| Formula | Symmetry | Case | Theory | Remark | Surface formation energy [J m-2] |
|---|---|---|---|---|---|
| NiCuAl2 | Fm-3m | (110) surface, 4.1 Å film | HSE06 | doubtful: it includes the strain energy of another functional's geometry | 1.38 |